amorphous InGaZnO4 of low density (5.53 g/cm³), O atom (bonded to 2 Ga and 1 Zn; 3.26 Å from the defect) at interstitial H (charge -1; as H on metal; nearest metals Ga at 1.5 Å, Ga at 2.7 Å, Ga at 2.8 Å, Ga at 3.2 Å and Zn at 3.3 Å)
functional: LAK on r²SCAN geometries
remark: such values missed their lab check; a learned potential made the glass; usually not the lowest form at this charge; includes a lasting rearrangement of the glass
¹⁷O QCC (C_Q): 5.59 MHz

anatase TiO2 supercell of 16 formula units with 1 Ti replaced by La and 1 Li added interstitially, lowest-energy configuration found, zero stress, space group P1
functional: r²SCAN+rVV10
remark: not checked against measurements
lattice constant along the shortest axis: 3.801 Å
middle lattice parameter: 3.826 Å
largest unit cell length: 9.889 Å
unit-cell volume per formula unit (V/Z): 35.95 Å3
max. displacement from ideal site: 0.70 Å

amorphous oxide of In and Ga in the atomic ratio 1:5, Ga atom (bonded to 4 O and 1 H; to 4 O without the defect; 2.11 Å from the defect) at an O vacancy holding one H (charge -1; as H on metal; the missing O was bonded to 1 In and 2 Ga; nearest metals Ga at 1.3 Å, Ga at 1.8 Å, In at 2.4 Å, Ga at 3.1 Å and Ga at 3.6 Å)
functional: r2SCAN meta-GGA
remark: not checked against measurements; a learned potential made the glass; the structure isn't a minimum in HSE06; it may ionize in a larger cell; metals trap two of the electrons, and in HSE06 such forms are almost never as stable as charge +1; without the cell's charged background, about 0.2 eV higher per unit of positive charge; with the core hole its sign may differ
ΔE_B(Ga 1s, initial state) with respect to the pristine-film Ga average: -0.62 eV
defect-induced initial-state shift in the Ga 1s binding energy of the same atom: 0.11 eV

diamond (111) slab with every top-layer C capped by a single H, band of the antisymmetric C-H stretch of CH3 bonded to N (the higher in wavenumber of 2 such; 3 modes per cell) at the reacting site after the step C-H* + Hf(NMe2)4 → C-Hf(NMe2)3* + HNMe2, in-plane cell area of 0.9 nm²
functional: DFT (PBEsol)
remark: the product may have lower forms
harmonic vibrational frequency (intensity-weighted average): 2975 1/cm

interstitial O near the interface of SiO2 on the polar faces of GaN, 0.2 Å into the GaN from interface 1, the Ga face, (0001), of GaN against SiO2, bonded to 2 Ga + 1 N at charge +2, bonded to 3 Ga at charge -2, Fermi level at the VBM of GaN, against O2 molecules
functional: r2SCAN meta-GGA
remark: one site in one model; not checked against measurements
formation energy, charge state +1: 0.28 eV
formation energy, charge state 0: 0.09 eV
formation energy, charge state -1: 1.69 eV
formation energy, charge state -2: 3.22 eV

Fe interstitial in hydrogenated amorphous silicon carbonitride (a-SiCN:H, 39 at.% H), q = +2 e, Fermi level in mid-gap, arithmetic mean over the global-minimum sites of the cells
functional: PBEsol on r²SCAN geometries
remark: not checked against measurements; the glass is a bond-switching model; the glass settled further in some cells
solution energy with bulk iron as the reference state: 4.35 eV
E_sol (ref. free Fe atom): -1.30 eV

cassiterite (SnO2), sulfur-on-oxygen substitution, uncharged
functional: DFT (PBEsol)
shortest S–Sn interatomic distance: 2.33 Å
S–Sn stretching force constant for the nearest Sn atom: 12.3 eV/Å²
distance from S to each of its 2nd to 3rd closest Sn neighbors: 2.36 Å
S–Sn stretching force constant for the 2nd to 3rd nearest Sn atoms: 11.1 eV/Å²
shortest S–O interatomic distance: 2.84 Å
S–O stretching force constant for the nearest O atom: 3.4 eV/Å²

interstitial F atom at the MoSi2(110) (tetragonal) / Ru(0001) coincidence heterointerface, areal solute density 1/1.24 nm⁻², commensurate 7:19 surface cells, θ = 4.2°, ε(Ru) = 1.6%, 1.3%
functional: RPBE
remark: not checked against measurements; an idealized interface, with no sites tried inside the Ru
ΔE_seg for the preferred segregation site, vs an interstitial site in bulk MoSi2 (<0 = bound): -2.12 eV

interstitial H in amorphous In-Al-Zn-O with an In:Al:Zn atomic ratio of 3:1:2, mean of the samples
functional: HISS + transition-state theory with r²SCAN prefactors
remark: a learned potential made the glass; the activation energy is too high, to judge by measurements on In-Ga-Zn oxides
lg(D / cm² s⁻¹) at 100 °C, Fermi level at E_C, with trapping at charge -1: -19.4
lg(D / cm² s⁻¹) at 200 °C, Fermi level at E_C, with trapping at charge -1: -15.5
lg(D / cm² s⁻¹) at 300 °C, Fermi level at E_C, with trapping at charge -1: -13.0
lg(D / cm² s⁻¹) at 400 °C, Fermi level at E_C, with trapping at charge -1: -11.3

RhSi (Pnma), sodium-on-rhodium substitution
functional: RPBE on r²SCAN geometries
remark: not checked against measurements
solution energy of Na relative to bulk Na and bulk Rh: 3.60 eV

gaseous GeH2(thf), name: dihydrido(tetrahydrofuran)germanium
functional: binary-encounter-Bethe (BEB) theory on G0W0 levels//ωB97X-D3(BJ)
remark: not checked against measurements
total electron ionization cross section at 8 eV: 0.0223 Å²
total electron ionization cross section at 10 eV: 0.776 Å²
total electron ionization cross section at 12 eV: 1.78 Å²
total electron ionization cross section at 15 eV: 3.75 Å²
total electron ionization cross section at 20 eV: 7.51 Å²
total electron ionization cross section at 30 eV: 12.9 Å²

gaseous MnBr(CO), name: bromo(carbonyl)manganese
functional: binary-encounter-Bethe (BEB) theory on G0W0 levels//ωB97X-D3(BJ)
remark: not checked against measurements
electron-impact ionization rate constant (Maxwellian EEDF, T_e = 2 eV): 4.9e-16 m³/s
electron-impact ionization rate constant (Maxwellian EEDF, T_e = 3 eV): 3.3e-15 m³/s
electron-impact ionization rate constant (Maxwellian EEDF, T_e = 5 eV): 1.8e-14 m³/s
electron-impact ionization rate constant (Maxwellian EEDF, T_e = 10 eV): 8.3e-14 m³/s

gaseous Cr(CO)4(N2), name: tetracarbonyl(dinitrogen)chromium
functional: PBE0-D3(BJ)//ωB97X-D3(BJ)
remark: not checked against measurements; the double hybrid and the other functionals disagree; a ground state's spin is unsure
first adiabatic ionization energy: 7.49 eV

amorphous Al2O3 on amorphous InGaZn4O7, Zn atom (bonded to 4 O at 1.90 to 2.03 Å; 2.9 Å from the defect's centre; 5.3 Å into the amorphous InGaZn4O7 from the other interface) at interstitial H (charge +1; 6.9 Å into the amorphous InGaZn4O7 from the interface) in a stack
functional: HSE06 ΔSCF
remark: atoms' shifts narrowly missed their lab check; one small model of the interface; atoms move off their sites
Zn 2p chemical shift relative to the same atom in the absence of the defect: 0.76 eV

AsH3 on an a-HfO2 slab with a surface density of 6.7 F per nm², molecularly adsorbed at 0.84 per nm²
functional: HSE06-D3//r²SCAN+rVV10
remark: not checked against measurements; one small patch, and a learned potential made the glass; the surface is metastable, as it has a lower form; a bond of the surface opens
ΔE_ads (negative means binding): -0.82 eV

MgZnSe2 (P-4m2), germanium-on-zinc substitution, ordered phase of the alloy
functional: G₀W₀@r²SCAN + r²SCAN+rVV10 relaxation energies
remark: the host's gap may be too narrow; not converged with the cell's size; not checked against measurements
trap level E_t − E_v (+/2+): 1.52 eV
trap level E_t − E_v (0/+): 1.75 eV

amorphous oxide of In and Zn in the atomic ratio 5:1, In atom (bonded to 5 O; 3.69 Å from the defect) at an O vacancy holding one H (charge +1; as H on metal; the missing O was bonded to 3 In; nearest metals In at 1.9 Å, In at 2.0 Å, In at 2.1 Å, In at 3.6 Å and In at 3.7 Å)
functional: r2SCAN meta-GGA
remark: not checked against measurements; a learned potential made the glass; without the cell's charged background, about 0.2 eV higher per unit of positive charge; with the core hole its sign may differ
ΔE_B(In 1s, initial state) with respect to the pristine-film In average: -0.29 eV
defect-induced initial-state shift in the In 1s binding energy of the same atom: 0.06 eV

surface reaction SiI2N(C(CH3)(NCH(CH3)2))(CH(CH3)2)(ads) → iPr-amd(ads) + SiI2(ads) on the Co/Si termination of CoSi2(110), iPr-amd: N,N'-diisopropylacetamidinate
functional: optB88-vdW//rev-vdW-DF2
remark: the same calculation in rev-vdW-DF2 missed its lab check; further bonds break past the saddle
forward barrier E_a,fwd, referenced to the adsorbed reactant: 0.72 eV

gas-phase dissociation Sc(allyl)3 → Sc(allyl)2 + allyl
functional: PBE0-D3(BJ)//ωB97X-D3(BJ)
remark: not checked against measurements
BDE at 0 K: 2.81 eV

diamond cubic Si, platinum-hydrogen pair (Pt(Si)–H(i)), energetically preferred configuration in each charge state
functional: HSE06 hybrid DFT
remark: the spin is unsure; it may have changed its form
formation enthalpy change of the defect in charge state -1 with uniaxial loading along [110] to +1% strain, preferred orientation, Fermi energy at the valence-band edge: -133 meV

gaseous Y(OEt)3, name: triethoxoyttrium
functional: binary-encounter-Bethe (BEB) theory on G0W0 levels//ωB97X-D3(BJ)
remark: not checked against measurements
electron-impact ionization rate constant (Maxwellian EEDF, T_e = 2 eV): 7.2e-16 m³/s
electron-impact ionization rate constant (Maxwellian EEDF, T_e = 3 eV): 5.7e-15 m³/s
electron-impact ionization rate constant (Maxwellian EEDF, T_e = 5 eV): 3.7e-14 m³/s
electron-impact ionization rate constant (Maxwellian EEDF, T_e = 10 eV): 1.9e-13 m³/s

NiCl2(10-14) with one added NiCl2 unit, reaction Ni* + 2 Cl* + 2 HNMe2(g) → Ni(NMe2)2(g) + 2 HCl(g) at the added Ni atom (originally bonded to 4 Cl), surface area of 1.44 nm² per cell
functional: HSE06-D3(BJ)//r²SCAN+rVV10
remark: r2SCAN+rVV10 missed its lab check on which materials etch; its electronic state is in doubt
overall reaction energy, normalized per atom removed: 3.50 eV

reaction MoCp(CO)2(NO)* → MoCp(CO)(NO)* + CO* on Mo(110) precovered with 9.1 CO per nm², in-plane cell area 1.75 nm²
functional: RPBE//rev-vdW-DF2
remark: an adsorbed state may be short-lived; the barrier may be too high, as the path starts above the reactants' lowest state
forward barrier E_a,fwd, referenced to the adsorbed reactant: 1.71 eV

single F adatom on clean TaC(100)
functional: transition-state theory on r²SCAN+rVV10
remark: this method missed its lab check on barriers
adatom hop rate per path along the easy diffusion direction at 25 °C: 2.4e-08 s⁻¹
adatom hop rate per path along the easy diffusion direction at 100 °C: 0.00029 s⁻¹
adatom hop rate per path along the easy diffusion direction at 250 °C: 13 s⁻¹
adatom hop rate per path along the easy diffusion direction at 400 °C: 5000 s⁻¹

amorphous multicomponent oxide with In, Ga and Zn cations in a mole ratio of 1:4:1, Ga atom (bonded to 4 O; 3.72 Å from the defect) at an O vacancy holding one H (charge +1; as H on metal; the missing O was bonded to 1 In, 1 Ga and 1 Zn; nearest metals Ga at 1.9 Å, In at 2.2 Å, Zn at 2.2 Å, Ga at 3.4 Å and Ga at 3.6 Å)
functional: r2SCAN meta-GGA
remark: such values missed their lab check; a learned potential made the glass
⁷¹Ga NMR quadrupolar coupling parameter C_Q: 12.3 MHz
electric field gradient asymmetry parameter: 0.65

gaseous SbOF2, name: difluorooxoantimony
functional: binary-encounter-Bethe (BEB) theory on Hartree-Fock orbitals with an ωB97M-V threshold
remark: this method missed its lab check
peak electron-impact TICS: 6.36 Å²

Ga_As defect near the Al2O3/In0.5Ga0.5As(001) interface with cation termination, 5.0 Å into the In0.5Ga0.5As from interface 1, the upper cation-terminated (001) face of In0.5Ga0.5As against Al2O3, site bonded to 2 Ga + 2 In
functional: r2SCAN meta-GGA
remark: one site in one model; one charge is only metastable; the same calculation in HSE06 missed its lab check
E_t − E_v (0/-1), In0.5Ga0.5As: 0.21 eV
E_t − E_v (-1/-2), In0.5Ga0.5As: 0.57 eV

bare a-Al2O3, C atom (in C2H5; bonded to 3 H and C) of reacted ZnEt2 (split into C2H5Zn (on O) and C2H5 (on Al)), θ = 0.90 nm⁻²
functional: PBEsol ΔSCF on r²SCAN+rVV10 geometries
remark: not checked against measurements; one small patch, and a learned potential made the glass; other products may be lower
carbon 1s binding-energy shift relative to gas-phase Zn(C2H5)2 C bonded to 3 H and C: -0.35 eV

bixbyite Y2O3, calcium-fluorine pair (Ca(Y)–F(O)), charge -1, spin 1/2, on the Y site with 6 O at a mean 2.28 Å, about C1 symmetry, nucleus: Y with 5 O at 2.22 to 2.33 Å and 1 F at 2.42 Å, 4.0 Å from the atom with the most spin
functional: PBEsol on HSE06 geometries
integrated spin magnetization in the atom's Voronoi volume: 0.122 electrons

Mg-doped polar orthorhombic Hf0.75Zr0.25O2 (Pca2₁) with Mg on 6.25% of cation sites and charge-compensating vacancies on 3.12% of O sites, σ = 0, Hf23Zr7Mg2O62 SQS (one configuration), homogeneous P reversal through P4_2/nmc
functional: DFT (PBEsol)
remark: not checked against measurements
switching barrier E_b: 37.5 meV per formula unit
E_reversed − E_initial (dopants fixed in place): 3.1 meV per formula unit
½ΔP on switching, c-axis component: 47.0 μC cm⁻²

a (110) superlattice of perovskite SrTiO3 and CaTiO3, 1 and 3 cation planes in turn, stress-free, space group Pcc2, pseudocubic axes a ≤ b, single domain at 0 K and fixed strain
functional: DFT-LDA
remark: the same calculation in r2SCAN+rVV10 missed its lab check; the cell is polar, so this may be a frozen ferroelectric's response; omits the quantum motion that keeps real SrTiO3 non-polar
dielectric constant κ normal to the layers, averaged over the field range ±1 MV/cm: 125
out-of-plane polarisation induced by a field of 1 MV/cm: 11.02 μC cm⁻²
energy-storage density W at E = 1 MV/cm (E ⊥ layers): 5.25 J/cm³

Zr (P63/mmc), niobium diffusing by the vacancy mechanism, substituting for Zr, as a complex with a vacant Zr site
functional: optB86b-vdW on r²SCAN geometries
remark: the same calculation in r2SCAN missed its lab check on differences between solutes
diffusion activation energy at the equilibrium vacancy concentration: 2.71 eV
activation energy of diffusion at a fixed vacancy concentration: 0.54 eV